Simulation summary

According to r2SCAN+rVV10, InSeO3F [P21/m, monoclinic] has a hole eff. mass (directional harmonic avg.) of 1.424 m_0.
According to TASK, ordered LiSr0.5Ca0.5Bi [P-3m1, trigonal] has a hole eff. mass (directional harmonic avg.) of 0.210 m_0.
At the DFT-LDA level, MgTlInCl4 [Cm, monoclinic] shows a hole eff. mass (directional harmonic avg.) of 1.766 m_0.
At the rSCAN level, ordered Mg0.2Cd0.2Zn0.6O [Imm2, orthorhombic] shows a hole eff. mass (directional harmonic avg.) of 0.710 m_0.